First-principles data

According to CHGNet 0.3.0 (machine-learned potential), Nb3Zr2W3 (Immm) (+2.4% shear strain between [100] and [001]) has a strain energy of 1.352 meV atom⁻¹ and a shear stress of 0.924 GPa.